Calculations on Pd4AgGaP (space group P4/mmm) (on the lattice of Pd4CuGaP) with DFT-r2SCAN yield a ⟨d_NN⟩ of 2.491 angstrom and an average distance from the Ag site to its 12 nearest neighbors of 2.740 angstrom.
Calculations on La4Se3SCl4 (space group Pm) (ε_biax = +2.4% in the (001) plane, all other strains zero) with DFT-r2SCAN yield a ⟨d_NN⟩ of 2.991 angstrom, a minimum first-shell distance around Cl of 2.928 angstrom and a largest Cl–ligand distance in the first coordination shell of 3.824 angstrom.